Calculated properties

clean 2×1 surface of pseudomorphic Si0.5Ge0.5(001) with the Si in-plane lattice parameter (in-plane strain −2.0%), reaction SiH4(g) → SiH3* + H* (dissociative adsorption) at the two atoms of one dimer (bare Si and bare Si), 2.36 nm² slab cell / transition-state theory on HSE06-D3(BJ)//r2SCAN+rVV10 (remark: r2SCAN+rVV10 missed its lab check on barriers; one random arrangement of the alloy) / lg(k/s⁻¹), adsorbed state → TS, at 800 °C 10.1 / lg(k/s⁻¹), adsorbed state → TS, at 1000 °C 10.5
Si(110)-Cl surface, reaction SiCl2(g) + Cl* → SiCl3* (insertion in a surface bond) at a surface Si atom, 1.25 nm² slab cell / transition-state theory on r2SCAN+rVV10 (remark: not checked against measurements; includes the strain of a crowded layer) / lg(k/s⁻¹), adsorbed state → TS, at 800 °C 5.7
hydroxylated beta-Ga2O3 (010) surface with 5.8 terminal and 5.8 bridging OH groups per square nanometre, reaction O-H* + MgCp2 → O-Mg(C5H5)* + CpH (first ligand exchange), 1.37 nm² slab cell / transition-state theory on rev-vdW-DF2//r2SCAN+rVV10 (remark: r2SCAN+rVV10 missed its lab check on barriers; a higher saddle may lie on the way; the products lie above the transition state) / lg(k/s⁻¹), adsorbed state → TS, at 100 °C 11.4 / lg(k/s⁻¹), adsorbed state → TS, at 200 °C 11.6 / lg(k/s⁻¹), adsorbed state → TS, at 300 °C 11.8 / lg(k/s⁻¹), adsorbed state → TS, at 400 °C 11.9
α-cristobalite SiO2(101) terminated by 4.9 non-geminal single silanol groups per nm², reaction O-TaCl4* + BEt3 → O-TaEtCl3* + BEt2Cl (ligand swap with a co-reactant; following O-H* + TaCl5 → O-TaCl4* + HCl; the grafted Ta is bonded to one O and one OH of the surface), 1.63 nm² slab cell / transition-state theory on rev-vdW-DF2//r2SCAN+rVV10 (remark: not checked against measurements; a higher saddle may lie on the way) / lg(k/s⁻¹), adsorbed state → TS, at 100 °C -2.2 / lg(k/s⁻¹), adsorbed state → TS, at 200 °C 0.9 / lg(k/s⁻¹), adsorbed state → TS, at 300 °C 3.0 / lg(k/s⁻¹), adsorbed state → TS, at 400 °C 4.5
adsorbate-free AlN(10-10), reaction Sc (adatom) + Al (top layer) → Sc (top layer) + Al (adatom) (an adatom's exchange into the top layer), 1.23 nm² slab cell / transition-state theory on r2SCAN+rVV10 (remark: not checked against measurements) / log10[k(1100 °C)/s⁻¹] 7.0 / log10[k(1350 °C)/s⁻¹] 8.0 / log10[k(1600 °C)/s⁻¹] 8.7
non-crystalline HfF4, ligand transfer F* + BCl3 → Cl* + BFCl2, which hands Cl to a top Hf atom (originally bonded to 6 F), lateral cell area of 1.39 nm² / transition-state theory on ωB97M-V//r2SCAN+rVV10 (remark: r2SCAN+rVV10 missed its lab check on barriers; a ligand has nearly transferred in the adsorbed state; a lower path may exist; much of the barrier may be the way back from a partly reacted state; one site of one small amorphous model) / log10 of the rate coefficient in s⁻¹ for crossing the activation barrier from the adsorbed state, 150 °C 11.5 / log10 of the rate coefficient in s⁻¹ for crossing the activation barrier from the adsorbed state, 250 °C 11.9 / log10 of the rate coefficient in s⁻¹ for crossing the activation barrier from the adsorbed state, 350 °C 12.1
bare Mo(110) surface, reaction ZnEt* → Zn* + Et* (further dissociation; following ZnEt2 → ZnEt* + Et*; the grafted Zn is bonded to three Mo of the surface), 1.12 nm² slab cell / transition-state theory on rev-vdW-DF2//r2SCAN+rVV10 (remark: not checked against measurements) / log10[k(100 °C)/s⁻¹] 8.9 / log10[k(200 °C)/s⁻¹] 9.6 / log10[k(300 °C)/s⁻¹] 10.0 / log10[k(400 °C)/s⁻¹] 10.4
Cu(111) with 1.1 I per nm² on its terrace, etch step *Cu + *I → CuI(g) (the Cu is an adatom, and takes I from the terrace), 0.88 nm² cell / transition-state theory on rev-vdW-DF2//r2SCAN+rVV10 (remark: not checked against measurements; a higher saddle may lie on the way; the products lie above the transition state) / lg(k/s⁻¹) for passage over the barrier at 25 °C 11.6 / lg(k/s⁻¹) for passage over the barrier at 250 °C 11.9 / lg(k/s⁻¹) for passage over the barrier at 600 °C 12.0
otherwise clean GaAs(001)-c(4×4)α, reaction H* + H* → H2(g) (recombinative desorption) at the two atoms of one dimer (Ga-H and As-H), the dimer is the middle one of its block, 1.28 nm² cell / transition-state theory on rev-vdW-DF2//r2SCAN+rVV10 (remark: r2SCAN+rVV10 missed its lab check on barriers; the surface rearranged as it relaxed) / log10[k(400 °C)/s⁻¹] 4.7 / log10[k(550 °C)/s⁻¹] 6.2 / log10[k(700 °C)/s⁻¹] 7.3
monoclinic ZrO2(-111) with a bridging hydroxyl coverage of 4.5 OH/nm², reaction O-H* + O-Zr(NEtMe)3* → (O)2Zr(NEtMe)2* + HNEtMe (later ligand exchange; following O-H* + Zr(NEtMe)4 → O-Zr(NEtMe)3* + HNEtMe; the grafted Zr is bonded to two O of the surface), 1.33 nm² slab cell / transition-state theory on r2SCAN+rVV10 (remark: this method missed its lab check on barriers; the products lie above the transition state) / log10[k(100 °C)/s⁻¹] -0.8 / log10[k(200 °C)/s⁻¹] 2.2 / log10[k(300 °C)/s⁻¹] 4.1 / log10[k(400 °C)/s⁻¹] 5.5
β-Si3N4(0001) surface with 6.0 NH2/nm² and 6.0 NH/nm², reaction N-H* + Hf(OMe)4 → N-Hf(OMe)3* + MeOH (first ligand exchange), 1.50 nm² slab cell / transition-state theory on r2SCAN+rVV10 (remark: this method missed its lab check on barriers; the products lie above the transition state) / lg(k/s⁻¹), adsorbed state → TS, at 100 °C 3.7 / lg(k/s⁻¹), adsorbed state → TS, at 200 °C 5.6 / lg(k/s⁻¹), adsorbed state → TS, at 300 °C 6.9 / lg(k/s⁻¹), adsorbed state → TS, at 400 °C 7.8
hydroxylated α-Al2O3(0001), with 15.3 bridging OH per nm², reaction O-H* + O-SiH2Cl* → (O)2SiH2* + HCl (later ligand exchange; following O-H* + SiH2Cl2 → O-SiH2Cl* + HCl; the grafted Si is bonded to one O of the surface), 1.37 nm² cell / transition-state theory on rev-vdW-DF2//r2SCAN+rVV10 (remark: r2SCAN+rVV10 missed its lab check on barriers; the products lie above the transition state) / log10[k(100 °C)/s⁻¹] 5.9 / log10[k(200 °C)/s⁻¹] 7.2 / log10[k(300 °C)/s⁻¹] 8.1 / log10[k(400 °C)/s⁻¹] 8.7
bare W(110) surface, reaction Cl* + H* → HCl (ligand's removal by adsorbed hydrogen; following HCl → Cl* + H*), 1.13 nm² slab cell / transition-state theory on r2SCAN+rVV10 (remark: not checked against measurements; the products lie above the transition state) / log10[k(100 °C)/s⁻¹] -20.9 / log10[k(200 °C)/s⁻¹] -13.3 / log10[k(300 °C)/s⁻¹] -8.4 / log10[k(400 °C)/s⁻¹] -4.9
Ge(110):H (1 H per top Ge), etch step (*Ge)(*GeH)2GeH + H2O(g) + H2O(g) → (*GeH)2GeH(OH) + *GeH + H2O(g) (H2O breaking the Ge-Ge back bond, with a second H2O as the proton's relay), periodic slab with a lateral area of 1.36 nm² / transition-state theory on rev-vdW-DF2//r2SCAN+rVV10 (remark: r2SCAN+rVV10 missed its lab check on barriers) / log₁₀[k(25 °C)/s⁻¹] for reaction from the adsorbed complex -14.8 / log₁₀[k(250 °C)/s⁻¹] for reaction from the adsorbed complex -4.6 / log₁₀[k(600 °C)/s⁻¹] for reaction from the adsorbed complex 0.8
hydroxylated rutile SnO2(110) with 4.7 terminal OH and 4.7 bridging OH per nm², reaction O-H* + InEt3 → O-InEt2* + C2H6 (first ligand exchange), 1.29 nm² slab cell / transition-state theory on rev-vdW-DF2//r2SCAN+rVV10 (remark: r2SCAN+rVV10 missed its lab check on barriers; a lower path may exist; other bonds change too; sensitive to the slab's thickness) / lg(k/s⁻¹), adsorbed state → TS, at 100 °C 11.7 / lg(k/s⁻¹), adsorbed state → TS, at 200 °C 11.9 / lg(k/s⁻¹), adsorbed state → TS, at 300 °C 12.1 / lg(k/s⁻¹), adsorbed state → TS, at 400 °C 12.2
2×1 reconstruction of the clean Si(001) surface, reaction SiH2Cl2(g) → SiHCl2* + H* (dissociative adsorption; SiHCl2 goes to the P atom and H to the Si atom) at the two atoms of one dimer (bare Si and bare P), 2.36 nm² slab cell / transition-state theory on HSE06-D3(BJ)//r2SCAN+rVV10 (remark: r2SCAN+rVV10 missed its lab check on barriers; a lower path may exist; its electronic state is in doubt) / lg(k/s⁻¹), adsorbed state → TS, at 800 °C 8.6 / lg(k/s⁻¹), adsorbed state → TS, at 1000 °C 9.1